Calculated properties

Compound	Case	Method	Remark	Result
a free-standing (001) film of 8 cation layers cut from polar orthorhombic (Pca21) ZrO2	polar axis c, with 2 H2O taken up on each face and 1 × (H⁺ taken off on the positive face and H⁺ added on the negative face) per 27 Å² cell	r2SCAN+rVV10	not checked against measurements	ECN of cation layer 1 from the P+ surface 6.7; ECN of cation layer 2 from the P+ surface 6.8; ECN of cation layer 3 from the P+ surface 6.8; ECN of cation layer 4 from the P+ surface 6.8; ECN of cation layer 5 from the P+ surface 6.8; ECN of cation layer 6 from the P+ surface 6.8
vacuum-separated Hf₀.₅Zr₀.₅O₂ (010) slab containing 5 cation planes and constructed from the antipolar orthorhombic structure (space group Pbca)	bare slab with cations ordered in alternating Hf and Zr planes, Miller indices for a 10.0 × 5.2 × 5.1 Å cell	r2SCAN+rVV10	not checked against measurements	ECN of cation layer 1 from the higher-vacuum-level face 5.1; ECN of cation layer 2 from the higher-vacuum-level face 6.7; ECN of cation layer 3 from the higher-vacuum-level face 6.8; ECN of cation layer 4 from the higher-vacuum-level face 6.8; ECN of cation layer 5 from the higher-vacuum-level face 5.1
t-HfO₂ (001) slab in vacuum (P42/nmc, 6 cation layers)	indices for (a, b, c) = (3.6, 3.6, 5.2) Å, 2 H₂O(ads) per 25 Å² on each side	r2SCAN+rVV10	not checked against measurements; the film left that phase as it relaxed, and what it became depends on the search; sensitive to the arrangement of H	ECN of cation layer 1 from the higher-vacuum-level face 6.4; ECN of cation layer 2 from the higher-vacuum-level face 6.6; ECN of cation layer 3 from the higher-vacuum-level face 6.6; ECN of cation layer 4 from the higher-vacuum-level face 6.6; ECN of cation layer 5 from the higher-vacuum-level face 6.6; ECN of cation layer 6 from the higher-vacuum-level face 6.3